Computed values

When an O atom (bonded to 2 In and 1 Ga; 3.11 Å from the defect) at an O vacancy with one H 2.4 Å away (charge -1; as H on metal; the missing O was bonded to 1 Ga and 2 Zn; the metals nearest to the vacant site are Zn at 1.5 Å, Ga at 1.6 Å, Zn at 1.6 Å, Zn at 3.5 Å and Ga at 3.6 Å) in low-density amorphous InGaZnO4 (5.24 g/cm³) is calculated with LAK on r²SCAN geometries (remark: such values missed their lab check; a learned potential made the glass; metals trap two of the electrons, and in HSE06 such forms are almost never as stable as charge +1), the C_Q (e²qQ/h) of ¹⁷O is 3.92 MHz.
We ran r²SCAN-D4//ωB97X-D3(BJ) on gaseous Cu(nacnac)(SMe2) (name: (dimethyl sulfide)(N,N'-dimethyl-2,4-pentanediiminato)copper) (remark: not checked against measurements; the ion is at best metastable) and found that its anion vertical detachment energy (anion consists of loosely bound fragments) is 0.59 eV.
When an O vacancy near the interface of HfO2/SiO2 on Si(001) (0.4 Å into the amorphous SiO2 from interface 3, the second interface of SiO2 with HfO2, at a site bonded to 2 Hf + 1 Si, Fermi level at the VBM of Si, against O2 molecules) is calculated with r²SCAN (remark: one site in one model; not checked against measurements), the defect formation energy E_f for q = +1 is 7.31 eV and the defect formation energy E_f for q = 0 is 5.68 eV.
When SiH3N(CH3)2* → SiH2N(CH3)2* + H* on NiSi(111) (Ni/Si-terminated) with 1.9 nm⁻² of preadsorbed acetylacetonate (1.54 nm² cell, acac: acetylacetonate) is calculated with harmonic transition-state theory on r²SCAN+rVV10//rev-vdW-DF2 (remark: the same calculation in rev-vdW-DF2 missed its lab check on clean surfaces' barriers; an adsorbed state may be short-lived; the saddle has no imaginary mode on a rigid slab; may be too fast, as any rise to the separated fragments isn't counted), the log10 of the rate constant of the forward reaction in s⁻¹ at 200 °C is 10.0, the log10 of the rate constant of the forward reaction in s⁻¹ at 300 °C is 10.3 and the log10 of the rate constant of the forward reaction in s⁻¹ at 400 °C is 10.6.
We ran HSE06 on r²SCAN geometries on an In atom (neighbours O at 2.13, 2.13, 2.14, 2.28 and 2.31 Å; nearest metal Zn at 2.97 Å; 2.2 Å from the defect) at an O vacancy with one H 2.0 Å away (charge 0; as H on metal; the missing O was bonded to 2 In and 2 Zn; the metals nearest to the vacant site are Zn at 1.9 Å, In at 2.0 Å, In at 2.2 Å, Zn at 3.0 Å and Zn at 3.3 Å) in a-In-Zn-O (cation ratio In:Zn = 1:2) (remark: not checked against measurements; a learned potential made the glass; it may ionize in a larger cell; this method's Ga and In couplings were 30 to 70% too small in two measured radicals; the isotropic part lacks core polarization; this form is never the stable one in HSE06) and found that its isotropic ¹¹⁵In HFCC is 669 MHz, its principal value of A(¹¹⁵In) with the smallest magnitude is 639 MHz, its principal value of A(¹¹⁵In) with the second-largest magnitude is 640 MHz and its largest-magnitude principal value of the ¹¹⁵In hyperfine tensor is 728 MHz.
When substitutional B on the C site neighboring substitutional Cl on the C site (B_C–Cl_C) in 4H-carborundum (P63mc, no. 186) (4H polytype, charge -1, spin 1/2, on the hexagonal site of C and the quasi-cubic site of C, about C1 symmetry, nucleus: C with 4 Si at 1.83 to 1.90 Å, 1.83 Å from the atom with the most spin) is calculated with PBEsol on HSE06 geometries, the carbon-13 contact hyperfine coupling is 21.8 MHz, the dipolar ¹³C hyperfine coupling constant T (A∥ = a_iso + 2T) is 2.23 MHz and the Voronoi atomic spin population ρ is 0.034 electrons.
We ran RPBE ΔSCF on r²SCAN+rVV10 geometries on a P atom (bonded to 4 Ta of the surface) of reacted PH3 (split into P (on Ta) and 3 × H (on Ta)) on clean Ta(110) (at a coverage of 0.81/nm²) (remark: not checked against measurements; other products may be lower) and found that its EB(P 2p3/2) + Φ(adsorbate-free surface) − EB(P 2p3/2 of P bonded to 3 H in gas-phase PH3) is -4.69 eV.
When Al on Zr's site next to Ti on Hf's site in HfZrO4 (Pc) (polar orthorhombic phase, Hf and Zr in alternate (001) planes, charge -1, atom: O with 1 Ti at 1.89 Å, 1 Zr at 2.06 Å and 1 Hf at 2.17 Å, 1.9 Å from the defect) is calculated with r²SCAN, the QTAIM atomic charge of O in the ground state is -1.22 e and the shift in the QTAIM atomic charge of O from its value in the defect-free crystal is 0.12 e.
When aqueous [Y(C2O4)(OH)(H2O)5] (dodecahedral, singlet, ligand bound by 2 carboxyl O; ligand, in any protonation state: oxalate) is calculated with B3LYP-D4/C-PCM with 12 explicit outer waters, the mean yttrium–carboxyl oxygen bond length is 2.377 Å, the mean Y–OH bond distance is 2.246 Å, the average Y–OH₂ bond length is 2.461 Å, the number of hydrogen bonds donated to outer-sphere water molecules is 10 and the number of solute–outer water hydrogen bonds with the solute as acceptor is 8.
When antipolar Pbca-Hf0.5Zr0.5O2 with 6.25% of the host cations replaced by erbium and 1.56% of the oxygen sites left vacant to compensate (εxx = εyy = -2% referred to the polar phase's (111) plane, this phase's own lowest-energy orientation, one SQS realization, Hf15Zr15Er2O63) is calculated with r²SCAN+rVV10, the CN_eff(Er) is 6.4, the mean bond length around Er is 2.228 Å, the CN_eff(Hf) is 6.8, the mean bond length around Hf is 2.119 Å, the CN_eff(Zr) is 6.7 and the mean bond length around Zr is 2.131 Å.
When substitutional P on the Ta site in amorphous TaB2 (arithmetic mean over sites) is calculated with RPBE on r²SCAN geometries (remark: not checked against measurements; a learned potential made the glass; some hops differ from the host atom's; sites were chosen for an easy hop of the host's atom), the attractive interaction energy with a neighbouring Ta vacancy (negative if repulsive) is 0.31 eV.
We ran RPBE//r²SCAN+rVV10 on the reaction Bi(CH3)3(g) → Bi(CH3)2* + CH3* (dissociative adsorption; Bi(CH3)2 goes to the Sb atom and CH3 to the Ga atom) at two bonded surface atoms (bare Ga and bare Sb) on clean GaSb(110) (1.58 nm² cell) (remark: r2SCAN+rVV10 missed its lab check on barriers; a higher saddle may lie on the way) and found that its activation energy with respect to the adsorbed reactant is 1.27 eV, its apparent barrier referenced to separated reactants is 1.34 eV, its reverse barrier is 1.75 eV and its overall kinetic barrier (largest cumulative energy climb between any state and a later one) is 1.34 eV.
When an O atom (bonded to 3 Ga; 3.02 Å from the defect) at an O vacancy (charge +2; the missing O was bonded to 2 Ga and 1 Zn; nearest metals Zn at 2.0 Å, Ga at 2.3 Å, Ga at 2.6 Å, In at 3.0 Å and Ga at 3.7 Å) in amorphous 1:4:1 indium-gallium-zinc oxide is calculated with r²SCAN (remark: such values missed their lab check; a learned potential made the glass; includes a lasting rearrangement of the glass), the C_Q (e²qQ/h) of ¹⁷O is 4.08 MHz and the asymmetry parameter of the nuclear quadrupole interaction is 0.48.
When an O atom (bonded to 4 Hf at 2.16 to 2.22 Å; 4.1 Å from the defect's centre; 3.5 Å into the amorphous HfO2 from the interface) at an O vacancy (charge 0; 1.0 Å into the amorphous HfO2 from the interface) in a stack of HfO2-covered Si(001) is calculated with r²SCAN ΔSCF on HSE06 geometries (remark: atoms' shifts narrowly missed their lab check; one small model of the interface), the O 1s core-level shift with respect to the mean binding energy in the interior of a-HfO2 without the defect is 0.47 eV.
We ran r²SCAN on an ordered alloy with tin at a site fraction x = 1/16 on the tungsten sublattice of wolfram (W) (Im-3m, no. 229) (charge-neutral W15Sn cell with Pm-3m symmetry, uniaxial tensile loading along [100], all other stress components relaxed to zero) and found that its strain energy at 1% tensile strain is 1.8 meV per atom, its strain energy at 2.5% tensile strain is 11.0 meV per atom, its strain energy at 5% tensile strain is 40.8 meV per atom, its strain energy at 7.5% tensile strain is 84.4 meV per atom, its strain energy at 10% tensile strain is 136.4 meV per atom and its strain energy at 12.5% tensile strain is 192.2 meV per atom.
We ran PBEsol on HSE06 geometries on substitutional Se on the O site (Se_O) in cubic indium sesquioxide (charge +1, spin 1/2, about C1 symmetry, nucleus: In with 6 O at 2.12 to 2.25 Å, 3.51 Å from the atom with the most spin) (remark: this charge is never the stable one) and found that its indium-115 quadrupole coupling constant eQV_zz/h is 105 MHz and its Voronoi atomic spin population ρ is -0.003 electrons.
We ran LAK on r²SCAN geometries on a Zn atom (bonded to 4 O; 2.43 Å from the defect) at interstitial H (charge -1; as a hydroxyl; nearest metals Zn at 2.4 Å, In at 2.7 Å, In at 2.8 Å, In at 2.8 Å and Ga at 3.4 Å) in amorphous 4:2:3 indium-gallium-zinc oxide (remark: such values missed their lab check; a learned potential made the glass; it may ionize in a larger cell; metals trap two of the electrons, and in HSE06 such forms are almost never as stable as charge +1; includes a lasting rearrangement of the glass) and found that its nuclear quadrupole coupling constant C_Q of ⁶⁷Zn is 24.0 MHz.
When the dissociation of CHOH* into COH* and H* on the Si-terminated HfSi(210) surface (lattice parameters b < c < a) is calculated with harmonic transition-state theory on RPBE//rev-vdW-DF2, the log10 of the rate constant of the forward reaction in s⁻¹ at 200 °C is 1.7, the log10 of the rate constant of the forward reaction in s⁻¹ at 300 °C is 3.7, the log10 of the rate constant of the forward reaction in s⁻¹ at 400 °C is 5.1 and the log10 of the backward rate constant in site⁻¹ s⁻¹ at 300 °C and unit coverages is 7.3.
We ran PBEsol on diffusion of tantalum along the Σ3 (111)[1-10] symmetrical tilt grain boundary in face-centered cubic rhodium (remark: the same calculation in r2SCAN missed its lab check) and found that its relative energy of substitutional Ta, referenced to the most stable Ta state there is 0.00 eV and its relative energy of the substitutional Ta–vacancy pair on Rh sites, referenced to the most stable Ta state there is 1.67 eV.
When the reaction O-AlMeCl* + H2O → O-AlCl(OH)* + CH4 (co-reactant's ligand exchange; following O-H* + AlMe2Cl → O-AlMeCl* + CH4; the grafted Al is bonded to two O and one OH of the surface) on hydroxylated monoclinic HfO2(001), with 7.6 bridging OH per nm² (in-plane supercell area of 1.06 nm²) is calculated with transition-state theory on RPBE//r²SCAN+rVV10 (remark: r2SCAN+rVV10 missed its lab check on barriers; the barrier may be largely the molecule's release from another site), the log10 reaction rate (s⁻¹ per free site, from the gas, 1 Torr, 200 °C) is -5.5, the log10 reaction rate (s⁻¹ per free site, from the gas, 1 Torr, 300 °C) is -4.2, the log10 reaction rate (s⁻¹ per free site, from the gas, 1 Torr, 400 °C) is -3.3, the log10 of the first-order rate constant in s⁻¹ for barrier crossing from the adsorbed state at 100 °C is 0.4, the log10 of the first-order rate constant in s⁻¹ for barrier crossing from the adsorbed state at 200 °C is 3.0 and the log10 of the first-order rate constant in s⁻¹ for barrier crossing from the adsorbed state at 300 °C is 4.7.
We ran r²SCAN ΔSCF on r²SCAN+rVV10 geometries on a C atom (in C4H12NO3Si; bonded to 3 H and N; one of 2 alike) of the adsorbed product of the step O-SiMe2(NMe2)* + O3 → O-SiMe(NMe2)(OOOMe)* (earlier: SiMe2(NMe2)2 binds at O-H and loses NMe2 as HNMe2) on α-cristobalite SiO2(101) with 4.9 Q³ silanols/nm² (at a coverage of 0.61/nm²) (remark: its lab check passed, but had no case like this; the product may have lower forms) and found that its binding energy Eb of the carbon 1s level with respect to the vacuum level of the surface without adsorbates (calibrated to one measured line) is 291.07 eV.
We ran LAK on r²SCAN+rVV10 geometries on Sb-doped 2H-WSe2 (P63/mmc) with 1% of Se sites substituted (3.2×10²⁰ cm⁻³) (layered bulk crystal, periodic neutral dopants, pristine r2SCAN+rVV10 cell, no SOC) (remark: the same calculation in HSE06 missed its lab check; the sampled k-points may miss some valleys) and found that its optical effective mass of the undoped host with the same number of holes in a jellium background is 0.828 m0 and its bare plasma frequency ωp of the pristine host at equal hole density in a uniform neutralising background is 0.733 eV.
When an O atom (neighbours Zn at 1.88 Å (which has 3 O), In at 2.06 Å (4 O), In at 2.12 Å (5 O); 2.43 Å from the defect) at an O vacancy (charge +2; the missing O was bonded to 3 In and 1 Ga; nearest metals In at 2.4 Å, In at 2.5 Å, Ga at 2.6 Å, In at 2.8 Å and Zn at 3.4 Å) in amorphous 5:1:6 indium-gallium-zinc oxide is calculated with HSE06 on r²SCAN geometries (remark: such values missed their lab check; a learned potential made the glass), the C_Q (e²qQ/h) of ¹⁷O is 4.56 MHz and the asymmetry parameter of the nuclear quadrupole interaction is 0.06.
When a Cl atom (bonded to Al of the surface) of reacted SiMe3Cl (split into C3H9Si (on F) and Cl (on Al)) on AlN(0001) with 3/4 ML of F (1 ML = one per top-layer Al atom) (at a coverage of 1.00/nm²) is calculated with PBEsol ΔSCF on r²SCAN+rVV10 geometries (remark: its lab check passed, but had no case like this; the slab has an unscreened polarization field; the slab's own field lowers the top's lines by roughly 0.55 eV against the substrate's; other products may be lower), the binding energy Eb of the chlorine 2p3/2 level with respect to the vacuum level of the surface without adsorbates (calibrated to one measured line) is 204.72 eV.